MgZnO2 in R-3m, No. 166, -0.8% (0001) biaxial strain; DFT-PBE (remark: without LO-TO splitting); highest phonon wavenumber at q = 0 (without LO–TO splitting): 529 cm⁻¹